Computed values

[LDA on r2SCAN+rVV10 geometries] a free-standing (111) film of 6 cation layers cut from monoclinic (P21/c) HfO2, bare, doped with 1 Ti for Hf per 49 Å² cell, dopants in the second cation layer (remark: the same calculation in r2SCAN+rVV10 missed its lab check): energy change on moving Ti from the slab centre to this site (negative if favourable) = -0.138 eV per Ti